| crystal | space group | method | C33 [GPa] | C44 [GPa] | Poisson's ratio (Voigt–Reuss–Hill average) | longitudinal wave speed c_L in a polycrystal [km s⁻¹] | S-wave velocity of the polycrystalline material [km s⁻¹] | θ_D^el [K] |
|---|---|---|---|---|---|---|---|---|
| TaCo3B2 | P6/mmm | DFT (PBEsol) | 473.4 | 203.3 | 0.258 | 7.041 | 4.024 | 626.6 |
| Mg4Bi2N | I4/mmm | DFT (r2SCAN) | 101.0 | 13.93 | 0.341 | 3.810 | 1.872 | 229.7 |